Calculated properties

PBEsol on r2SCAN geometries run on TaB2 (space group P6/mmm), vacancy-mediated migration of manganese, on Ta's site, paired with a vacancy of Ta (remark: not checked against measurements; an upper bound; activation energies built on it missed their lab check) finished: E_m in the (001) plane = 5.21 eV, upper limit on the migration energy for diffusion in all three dimensions = 7.20 eV, highest saddle-point energy for solute jumps, relative to the most stable solute–vacancy pair = 2.01 eV
PBEsol on r2SCAN geometries run on TaN (space group P-6m2), iridium diffusing interstitially (remark: not checked against measurements) finished: E_m in the (001) plane = 2.15 eV, upper limit on the migration energy for diffusion in all three dimensions = 3.78 eV, formation energy of the highest transition state for Ir migration, referenced to bulk Ir = 14.53 eV
PBEsol on r2SCAN geometries run on IrSi (space group Pnma), Ge migration by the interstitial mechanism, axes b < a < c (remark: not checked against measurements; a lower, disordered structure isn't counted) finished: activation energy for migration in the [010] direction = 1.01 eV, E_m in the (100) plane = 1.52 eV, migration barrier in all three dimensions = 1.64 eV, formation energy of the highest transition state for Ge migration, referenced to bulk Ge = 3.49 eV, energy cost of the true interstitial over the most stable form, where it replaces a host atom on its site = 0.58 eV, interstitial migration energy E_m along a path that never takes a substitutional site = 1.24 eV
RPBE run on diffusion of the pair of substitutional S and a vacancy on Ru sites along the Σ9 (221)[1-10] symmetric tilt grain boundary in CsCl-type RuAl (remark: not checked against measurements; a path might leave an antisite behind) finished: migration barrier E_m, [1-10] direction = 1.87 eV, migration barrier E_m, [11-4] direction = 2.92 eV
RPBE run on diffusion of the pair of substitutional Al and a vacancy on Si sites along the (103)[010] symmetric tilt grain boundary in C11b WSi2 (remark: not checked against measurements) finished: migration barrier E_m, [010] direction = 1.52 eV, migration barrier E_m, [-301] direction = 2.24 eV, minimum migration barrier over directions, relative to the bulk value = 0.90 eV, migration barrier in the easiest direction minus the bulk's, plus the segregation energy = -0.35 eV
RPBE run on diffusion of the interstitial H in bulk NiAl (remark: the same calculation in r2SCAN missed its lab check) finished: migration barrier E_m = 0.50 eV
DFT-PBEsol run on zinc-blende InP (space group F-43m), helium diffusing interstitially, path: the lowest for long-range travel, charge 0 finished: diffusion barrier = 0.49 eV
DFT (r2SCAN) run on Ti5Si3 (space group P6_3/mcm), vacancy-mediated migration of iridium, on Ti's site, paired with a vacancy of Ti (remark: not checked against measurements; activation energies built on it missed their lab check) finished: activation energy for migration in the [001] direction = 3.01 eV, upper limit on the migration energy for diffusion in all three dimensions = 3.48 eV, highest saddle-point energy for solute jumps, relative to the most stable solute–vacancy pair = 2.67 eV
DFT (r2SCAN) run on diffusion of the Ni vacancy along the coincidence interface of Pnma NiSi(010) with Ta-terminated WC-type TaN(0001), matched at 5:19 surface cells, rotated by 7.4°, TaN strained by 3.5% and -3% (remark: this method missed its lab check; an idealized interface) finished: migration barrier E_m, [100] direction = 1.63 eV, migration barrier E_m, [00-1] direction = 1.63 eV, minimum migration barrier over directions, relative to the bulk value = -0.48 eV, migration barrier in the easiest direction minus the bulk's, plus the segregation energy = -1.58 eV
DFT (r2SCAN) run on HfN (space group Fm-3m), vacancy-mediated migration of yttrium, on Hf's site, paired with a vacancy of Hf (remark: not checked against measurements; activation energies built on it missed their lab check) finished: migration barrier in all three dimensions = 4.67 eV, highest saddle-point energy for solute jumps, relative to the most stable solute–vacancy pair = 4.35 eV
optB86b-vdW on r2SCAN geometries run on Ti2N (space group P4_2/mnm), antimony diffusing interstitially (remark: not checked against measurements) finished: activation energy for migration in the [001] direction = 0.80 eV, migration barrier in all three dimensions = 2.23 eV, formation energy of the highest transition state for Sb migration, referenced to bulk Sb = 6.28 eV
DFT-PBEsol run on sinoite (Si2N2O), beryllium diffusing interstitially, path: the lowest for long-range travel along one line, charge +2 (remark: not checked against measurements) finished: diffusion barrier = 0.90 eV
RPBE on r2SCAN geometries run on NiSi2 (space group Fm-3m), chromium diffusing interstitially (remark: not checked against measurements) finished: migration barrier in all three dimensions = 4.21 eV, formation energy of the highest transition state for Cr migration, referenced to bulk Cr = 4.20 eV
DFT (r2SCAN) run on RuSi (space group Pm-3m), vacancy-mediated migration of copper, on Si's site, paired with a vacancy of Si (remark: not checked against measurements; activation energies built on it missed their lab check) finished: migration barrier in all three dimensions = 2.24 eV, highest saddle-point energy for solute jumps, relative to the most stable solute–vacancy pair = 2.24 eV
PBEsol on r2SCAN geometries run on Ta2AlC (space group P63/mmc), Sb migration by the interstitial mechanism (remark: not checked against measurements) finished: E_m in the (001) plane = 1.20 eV, upper limit on the migration energy for diffusion in all three dimensions = 8.79 eV, formation energy of the highest transition state for Sb migration, referenced to bulk Sb = 4.12 eV
DFT (r2SCAN) run on Mo3Si (space group Pm-3n), vacancy-mediated migration of indium, on Mo's site, paired with a vacancy of Mo (remark: not checked against measurements; an upper bound; activation energies built on it missed their lab check) finished: migration barrier in all three dimensions = 3.54 eV, highest saddle-point energy for solute jumps, relative to the most stable solute–vacancy pair = 3.19 eV